Calculated properties

LDA (VWN) run on InS (space group P-6m2), at 1.5 GPa (remark: doubtful: it includes the strain energy of another functional's geometry) finished: enthalpy difference with respect to the C2/m structure = 38.39 meV per atom